Calculated properties

With r²SCAN+rVV10, we obtain for anatase TiO2 with 4 Sc for Ti and 2 O vacancies in 8 formula units (lowest arrangement found, stress-free, space group C2/m) (remark: not checked against measurements; the anatase cell is partly reconstructed) a shortest lattice constant of 3.550 Å, a middle lattice constant of 3.940 Å, a longest lattice constant of 10.515 Å, a volume per formula unit of 35.67 Å³ and a largest displacement from an ideal site of 1.23 Å.

Calculations on scission of surface-bound CHNC(CH3)NC into surface-bound CH3C(N)NC and CH on Ir(111) with harmonic transition-state theory on rev-vdW-DF2 (remark: this method missed its lab check on barriers) yield a log10 of the forward rate constant in s⁻¹ (200 °C) of -2.0, a log10 of the forward rate constant in s⁻¹ (300 °C) of 0.8, a log10 of the forward rate constant in s⁻¹ (400 °C) of 2.7 and a log10 of the backward rate constant in s⁻¹ (300 °C, per site at unit coverages) of 0.6.

Calculations on the Σ97 (5 5 12)[1-10] symmetric tilt grain boundary in bcc Mo with PBEsol + Landauer transport (remark: the same calculation in r2SCAN missed its lab check) yield a specific resistance of 0.710 fΩ m², a mean electron reflection probability of 47.0 % and a Landauer conductance per area of 0.6620 ×10¹⁵ S/m².

Calculations on the gas-phase ion-pair formation e⁻ + Hf(tBu)Cl3 → HfCl3⁻ + tBu⁺ + e⁻ with B2GP-PLYP-D3(BJ)//ωB97X-D3(BJ) (remark: not checked against measurements) yield a thermochemical threshold energy at 0 K of 8.45 eV.